chlorine substituting for oxygen in amorphous Ga2O3, on a threefold-coordinated O site with Ga neighbors at 1.86, 1.86 and 1.89 Å in the pristine host / DD-PBE0 (remark: a learned potential made the glass; not checked against measurements; one site in one model; one of its charges may have a lower form; may include the glass's own relaxation; includes a lasting rearrangement of the glass) / transition level below conduction band (+1/-1): 0.36 eV